Computed values

1. amorphous Ga-Zn-O with Ga:Zn = 1:1, O atom (neighbours Ga at 1.81 Å (which has 4 O), Ga at 1.84 Å (4 O), Zn at 2.11 Å (4 O); 3.52 Å from the defect) at an O vacancy (charge +2; the missing O was bonded to 2 Ga and 1 Zn; nearest metals Zn at 2.5 Å, Ga at 2.9 Å, Ga at 2.9 Å, Zn at 2.9 Å and Ga at 3.1 Å): r2SCAN (remark: such values missed their lab check; a learned potential made the glass; includes a lasting rearrangement of the glass) C_Q (e²qQ/h) of ¹⁷O 4.48 MHz, quadrupolar asymmetry parameter ηQ 0.59
2. bare tungsten (110) substrate, band of the symmetric Si-C stretch of CH3 bonded to Si and W (one mode per cell) at the reacting site after the step SiMe3(NMe2) → SiMe3* + NMe2*, computational cell 1.1 nm² in area: r²SCAN+rVV10 (remark: such values missed their lab check in r2SCAN+rVV10; the product may have lower forms) ω_harm 594 cm^-1, harmonic frequency with H replaced by D 556 cm^-1
3. reaction Co(tmeda)Cl2* → CoCl2* + tmeda* on Co/Si-terminated CoSi(100) precovered with 14.1 Si per nm², 1.56 nm² cell, tmeda: tetramethylethylenediamine: harmonic transition-state theory on r²SCAN+rVV10//rev-vdW-DF2 (remark: the same calculation in rev-vdW-DF2 missed its lab check on clean surfaces' barriers; the surface itself rearranges; an adsorbed state may be short-lived; a lower path, on which other bonds change too, may exist; only an estimate, as no saddle converged; the slab's lower magnetic state isn't used; may be too fast, as any rise to the separated fragments isn't counted; further bonds break past the saddle) lg(k_fwd/s⁻¹) at 200 °C 2.8, lg(k_fwd/s⁻¹) at 300 °C 4.7, lg(k_fwd/s⁻¹) at 400 °C 6.1
4. otherwise H-saturated Si(111), reaction AsH2C(CH3)3(g) → AsHC(CH3)3* + H* (dissociative adsorption) at two neighbouring top atoms (bare Si and bare Si), slab model with a 1.15 nm² lateral cell: rev-vdW-DF2//r²SCAN+rVV10 (remark: r2SCAN+rVV10 missed its lab check on barriers) transition-state energy relative to the adsorbed state 0.05 eV, energy of the transition state above the separated reactants -1.22 eV, reverse activation barrier Ea(rev) 1.50 eV
5. gas-phase dissociative ionization e⁻ + PMe2(OSiMe3) → PMe2⁺ + OSiMe3 + 2 e⁻: CCSD(T)//ωB97X-D3(BJ) (remark: not checked against measurements) Eth (thermochemical, 0 K) 12.31 eV
6. amorphous Ga-Zn-O with Ga:Zn = 5:1, Ga atom (bonded to 4 O; 3.10 Å from the defect) at interstitial H (charge +1; as a hydroxyl; nearest metals Ga at 2.3 Å, Ga at 2.8 Å, Ga at 2.9 Å, Zn at 2.9 Å and Ga at 3.1 Å): r2SCAN (remark: such values missed their lab check; a learned potential made the glass; the sign means little, as η is near 1) ⁷¹Ga C_Q 15.9 MHz, quadrupolar asymmetry parameter ηQ 0.99
7. c-boron nitride, vanadium dopant on a B site, charge -1, spin 3/2, about C3v symmetry, nucleus: V with 4 N at 1.85 to 1.86 Å, part of the defect and with the most spin: r²SCAN on HSE06 geometries (remark: transition-metal guests' couplings missed their lab check; the orbital term is left out, and may be large) ⁵¹V anisotropic hyperfine coupling constant b (A∥ = A_iso + 2b) 14.5 MHz
8. cubic SiC (3C, F-43m) with 6.25% of the carbon atoms replaced by lead (3.0×10²¹ cm⁻³), periodic dopants in charge state q = 0, undoped lattice parameters from r2SCAN, w/o SOC: r2SCAN (remark: not checked against measurements; the doped cell is a semimetal; the valence band edge is ill-defined) computed mean position of the lowest impurity band within the gap above E_VBM 0.58 eV, computed EIB,bottom − EV for the lowest impurity band in the gap 0.36 eV, computed upper band edge of the lowest dopant band within the bandgap, referenced to the VBM 1.11 eV, occupation of the lowest impurity band in the band gap 100 %, share on Pb of the lowest impurity band in the gap 33 %, share on Pb's neighbours of the lowest impurity band in the gap 23 %
9. zinc blende gallium arsenide [F-43m], Ta interstitial (Ta_i), minimum-energy configuration at every charge state: HSE06 CTL (+1/0) referenced to the valence band edge, cell volume changed hydrostatically by -1.5% 1.280 eV, charge transition level ε(+1/0) relative to the VBM at -2% biaxial strain in the (001) plane, most favorable defect orientation 1.209 eV, ε(+1/0) − E_VBM for the lowest-energy orientation under [110] uniaxial stress at -1% strain 1.222 eV
10. amorphous In-Ga-O with In:Ga = 2:1, In atom (with a share of the trapped electrons; neighbours O at 2.10, 2.15, 2.24 and 2.41 Å; nearest metal In at 2.81 Å; 2.6 Å from the defect) at interstitial H (charge -1; as a hydroxyl; nearest metals Ga at 2.4 Å, In at 2.5 Å, In at 2.6 Å, In at 2.6 Å and In at 2.9 Å): r2SCAN (remark: such values missed their lab check, which had only other elements; a learned potential made the glass; it may ionize in a larger cell; metals trap two of the electrons, and in HSE06 such forms are almost never as stable as charge +1) quadrupole coupling constant C_Q of ¹¹⁵In -321 MHz, quadrupolar asymmetry parameter ηQ 0.65
11. osmium monosilicide [Pm-3m], free-standing [100] nanowire (d = 0.47 nm), longitudinal transport at 300 K, one 4-atom Os2Si2 unit per period: PBEsol + non-self-consistent spin-orbit coupling on rescaled r²SCAN geometries (remark: not checked against measurements; run without spin, though it may be magnetic) G_ball (ΔEF = -0.2 eV) 2.51 G₀, G_ball (ΔEF = -0.1 eV) 2.07 G₀, G_ball (ΔEF = +0.1 eV) 3.95 G₀, G_ball (ΔEF = +0.2 eV) 4.25 G₀
12. m-zirconium dioxide, N–N complex (NO–NO), charge +1, spin 1/2, on the O site with 3 Zr at a mean 2.09 Å and the O site with 3 Zr at a mean 2.09 Å, about C1 symmetry, nucleus: N with 1 N at 1.35 Å and 3 Zr at 2.21 to 2.22 Å, part of the defect, 1.35 Å from the atom with the most spin: DD-PBE0 on HSE06 geometries (remark: the sign means little, as η is near 1) CQ(¹⁴N) 3.12 MHz
13. titanium diboride [P6/mmm], nitrogen trapped by the titanium vacancy, N coordinated by 2 B: PBEsol on rescaled r²SCAN geometries (remark: not checked against measurements) binding energy Eb between the vacancy and the N interstitial (zero-point vibrations omitted, positive if binding is favourable) 2.06 eV, N–vacancy binding energy (relative to interstitial N, positive for attraction, with r2SCAN ZPE correction) 2.10 eV
14. Ga3AlP4 [P-43m], Ru dopant on an Al site (RuAl), atomically ordered alloy, each species in equilibrium with its pure elemental phase: rev-vdW-DF2 with HSE06 band edges (remark: not checked against measurements) formation energy with the Fermi level at midgap 2.57 eV, lowest-formation-energy charge state at midgap 0.00 e
15. beryllium- and silicon-codoped wurtzite AlN, with 8.33% and 8.33% of cation sites occupied, respectively, unstressed, one Al40Be4Si4N48 SQS, uniform polarity inversion across the flat-layer hexagonal state: r²SCAN+rVV10 (remark: not checked against measurements) polarisation switching barrier 241.5 meV per formula unit, energy offset of the reversed-polarization state from the starting state, without dopant migration -2.1 meV per formula unit, switched charge density along c divided by two (Ps) 137.8 μC cm⁻²
16. gas-phase reaction [Y(OMe)3]2 → 2 Y(OMe)3: a collision-limit estimate on ωB97M(2)//PBE0-D3(BJ) (remark: not checked against measurements) upper limit of log10 k∞ (k∞ in s⁻¹) at 200 °C -8.5, upper limit of log10 k∞ (k∞ in s⁻¹) at 300 °C -3.5, upper limit of log10 k∞ (k∞ in s⁻¹) at 400 °C 0.0
17. second transition state in the aqueous cleavage of the Si-O bond of SiF3-OAl(OH)2(H2O) (a cluster model of a silicate of Al) by HF, 3 further explicit waters, etchant at 1 mol/L, associative path; at this point: H transfer: ωB97M-V/SMD//B3LYP-D4 Wiberg bond index of the Si–O bond to the leaving group 0.64, IAO partial charge of the central Si 2.06 e, q_IAO(leaving O) -0.95 e
18. amorphous Ga-Zn oxide (Ga:Zn = 2:1), Ga atom (with a share of the trapped electrons; neighbours O at 1.88, 1.94, 2.11 and 2.24 Å; nearest metal Ga at 2.46 Å; 1.87 Å from the defect) at an O vacancy (charge 0; the missing O was bonded to 3 Ga; nearest metals Ga at 1.5 Å, Ga at 1.9 Å, Ga at 2.2 Å, Ga at 3.1 Å and Zn at 3.4 Å): r2SCAN (remark: such values missed their lab check; a learned potential made the glass; includes a lasting rearrangement of the glass) ⁷¹Ga C_Q 23.0 MHz, quadrupolar asymmetry parameter ηQ 0.65
19. a-In–Ga–Zn–O with cation ratio In:Ga:Zn = 3:2:1, O atom (bonded to 2 In and 1 Ga; 3.23 Å from the defect) at an O vacancy (charge +2; the missing O was bonded to 1 In, 1 Ga and 2 Zn; nearest metals In at 2.2 Å, Zn at 2.3 Å, Ga at 2.5 Å, Zn at 2.6 Å and In at 3.6 Å): r2SCAN (remark: such values missed their lab check; a learned potential made the glass; includes a lasting rearrangement of the glass) C_Q (e²qQ/h) of ¹⁷O 4.27 MHz, quadrupolar asymmetry parameter ηQ 0.52
20. gaseous BFBr2, name: dibromofluoroborane: binary-encounter-Bethe (BEB) theory on G0W0 levels//ωB97X-D3(BJ) (remark: this method missed its lab check) σ_max (total electron-impact ionization) 10.5 Å²
21. B1 lead(II) sulfide, Cr interstitial (Cr_i), growth conditions chosen to minimise the dopant's formation energy, Cr chemical potential -0.69 eV referenced to the element: r²SCAN+rVV10 with HSE06 band edges (remark: a lower state may be missing; the defect may not keep this charge in a larger cell; not checked against measurements) formation energy (charge +4, Fermi level at VBM) 1.36 eV
22. amorphous In-Zn-O with In:Zn = 1:3, In atom (bonded to 6 O; 3.24 Å from the defect) at an O vacancy (charge +2; the missing O was bonded to 1 In and 3 Zn; nearest metals Zn at 2.3 Å, In at 2.3 Å, Zn at 2.6 Å, Zn at 2.7 Å and Zn at 2.7 Å): r2SCAN (remark: such values missed their lab check, which had only other elements; a learned potential made the glass; the sign means little, as η is near 1) quadrupole coupling constant C_Q of ¹¹⁵In 186 MHz, quadrupolar asymmetry parameter ηQ 0.92
23. amorphous InGaZnO4 with 6.9 OH per nm², band of the rock of SiH2 bonded to two O (mixed with the skeletal bend at SiH2 bonded to two O; one mode per cell) at the reacting site after the step O-SiH2(NEt2)* + H2O → O-SiH2(OH)* + HNEt2 (earlier: SiH2(NEt2)2 binds at O-H and loses NEt2 as HNEt2), 1.2 nm² cell: PBEsol (remark: not checked against measurements; one small patch, and a learned potential made the glass; the product may have lower forms) IIR per cell (E ⊥ surface) 34 km/mol
24. low-cristobalite SiO2(101) (single-silanol coverage: 4.9 nm⁻²), band of the bend of OH bonded to Si (mixed with the Si-O stretch of OH bonded to Si; one mode per cell) at the reacting site after the step O-HfCl3* + H2S → O-HfCl2(SH)* + HCl (earlier: HfCl4 binds at O-H and loses Cl as HCl), computational cell 1.6 nm² in area: r²SCAN+rVV10 (remark: the product may have lower forms) contribution of the assigned motion to the band 68 %
25. CuAl2 [I4/mcm], Si on Cu's site, θ phase structure, 96-site supercell: r2SCAN (remark: not checked against measurements; the lone Si has another site of nearly the same energy) site-preference energy vs. Si_Al, Al-rich limit 0.03 eV
26. Zn_5 on O-terminated TiN(111), O filling every site of the next N layer, unreacted adsorbed state: r²SCAN+rVV10 (remark: this method missed its lab check; a larger cell may hold a lower, longer shape; an idealized termination) energy of the heaped or upright form relative to the flat-lying form 0.02 eV
27. hexagonal lanthana [P-3m1], Al interstitial (Al_i): r2SCAN (remark: the spin is unsure; a lower state may be missing) unpaired electron number in the q = +3 state 0.0, unpaired electron number in the q = +1 state 0.0, unpaired electron number in the q = 0 state 1, unpaired electron number in the q = -1 state 0.0, on-site magnetic moment of Al in the 0 charge state, integrated over the PAW sphere 0.00 μB
28. non-crystalline Si3N4 with areal densities of 4.3 fluorine atoms/nm² and 4.3 NH groups/nm², etch step H(g) → H (on the site's neighbour N), with the surface's Si-N parted (the first reaction of H• near the Si-N back bond of (*N)2SiF2; once the site has reacted with 1 HF), near the site: one N that starts bonded to Si at 1.72, Si at 1.74 and Si at 1.77 Å, 1.16 nm² cell: transition-state theory on rev-vdW-DF2//r²SCAN+rVV10 (remark: r2SCAN+rVV10 missed its lab check on barriers; another bond may react more easily; its edge-sharing tetrahedra may be unusually reactive; one patch of a glass that a learned potential made; one site of one small amorphous model; semilocal DFT tends to lower or remove radicals' barriers; the surface is metastable, as it has a lower form) log base 10 of the number of barrier crossings per second per open site from the gas at 25 °C and 1 Torr -1.4, log base 10 of the number of barrier crossings per second per open site from the gas at 250 °C and 1 Torr 1.3, log base 10 of the number of barrier crossings per second per open site from the gas at 600 °C and 1 Torr 2.7, log10 of the rate constant in s⁻¹ for reaction from the adsorbed state at 25 °C 3.9
29. HCOOH* → CHOH* + O* on Ru(10-15) precovered with 1.2 dmbd nm⁻², 1.69 nm² cell, dmbd: 2,3-dimethylbutadiene: r²SCAN+rVV10//rev-vdW-DF2 (remark: the same calculation in rev-vdW-DF2 missed its lab check on clean surfaces' barriers; the clean surface was searched harder than the layer; the clean surface's cell may differ in width) coverage-induced shift of the transition-state energy from its clean-surface value, both relative to the gas phase 0.00 eV
30. protonolysis reaction TiClI3(g) + HCl(g) → TiCl2I2(g) + HI(g): CCSD(T)//ωB97X-D3(BJ) (remark: the same calculation in ωB97M-V missed its lab check on activation energies; its basis overbinds saddles with such heavy atoms, so the barrier is probably too low) H(TS) − H(separated reactants) at 298 K on the singlet (S = 0) surface 59.7 kJ/mol
31. an O vacancy with added 2 H near the interface of amorphous HfO2 on amorphous SiO2 (model 2), 0.3 Å into the amorphous HfO2 from interface 1: HISS (remark: one site in one model; a metastable level in HSE06; includes a wider rearrangement of the stack; its depth differs with its charge; the same calculation in HSE06 missed its lab check) defect level (+2/+1) above EV of a-HfO2 5.34 eV
32. an O vacancy near the interface of Hf0.5Zr0.5O2/SiO2 on Si(001), 0.6 Å into the amorphous SiO2 from interface 2, the first interface of SiO2 with Hf0.5Zr0.5O2, at a site bonded to 2 Si: r2SCAN (remark: one site in one model; a metastable level in HSE06; the carrier is trapped on other atoms nearby; not converged with the cell's size; the same calculation in HSE06 missed its lab check) thermodynamic transition level ε(+2/+1) relative to the Si valence band maximum 0.74 eV